Computed values

CuSc3N (Pm-3m) | r2SCAN meta-GGA | nearest-neighbour bond length d(Sc–N): 2.18 angstrom | nearest-neighbour bond length d(Sc–Cu): 3.09 angstrom